Computed values

Task: estimate the r2SCAN+SOC result for Co2ZnZr3 (space group P4/mmm).
Answer: magneto-crystalline anisotropy energy density K_MCA 0.071 MJ/m³ and magnetic anisotropy energy (MAE) 0.023 meV per magnetic atom

Q: What does r2SCAN+SOC give for MgMnZn6 (space group Pmm2)?
A: The magneto-crystalline anisotropy energy density K_MCA is 0.063 MJ/m³ and the magnetic anisotropy energy (MAE) is 0.046 meV per magnetic atom.